Simulation summary

crystal	system	method	remark	enthalpy at 298 K relative to the separated reactants [kJ/mol]
reactant complex of the gas-phase reaction MoOF4 + cyclo[NHSiH2NHSiH2] → Mo(cyclo[NSiH2NHSiH2])(OH)F4	singlet; second reactant: a molecular model of a silazane ring of two Si; surface modeled: silicon nitride	ωB97M-V//ωB97X-D3(BJ)	not checked against measurements; a structure keeps a stray imaginary mode	-41.8
pre-reactive complex for gas-phase ligand exchange between TiF₄ and SiH₃N(CH₃)₂ to give Ti(N(CH₃)₂)F₃ and SiH₃F	spin-zero state	PBE0-D3(BJ)//ωB97X-D3(BJ)	not checked against measurements	-60.1